Within r2SCAN, Co2 Ge6 Ir1 Mn3 (Cmmm, #65) is found to have a density of states within about 0.4 eV of the Fermi level of 0.471 states/eV per atom, a spin polarisation near the Fermi level of -15.06 % and a largest spin moment on one atom of 2.427 μB.